First-principles data

At the r2SCAN+rVV10//rev-vdW-DF2 level, the transfer of one hydrogen atom from CH3CH(CH3)OH* to the surface, leaving CH3C(CH3)OH*, on Ru(0001) initially covered with 1.9 EtCp groups/nm² (A = 1.59 nm²) (remark: the same calculation in rev-vdW-DF2 missed its lab check on clean surfaces' barriers; the clean surface's cell may differ in width) shows an energy of the transition state less that on the clean surface, both relative to the gas of 0.43 eV.
According to RPBE//rev-vdW-DF2, the reaction MoCp(CO)2(NO)* → Mo(CO)2(NO)* + (Cp)* on Mo(110) precovered with 1.1 (Cp) per nm² (1.75 nm² cell) (remark: DFT didn't follow the whole path; the clean surface's value is doubtful) has an energy of the transition state less that on the clean surface, both relative to the gas of 0.21 eV.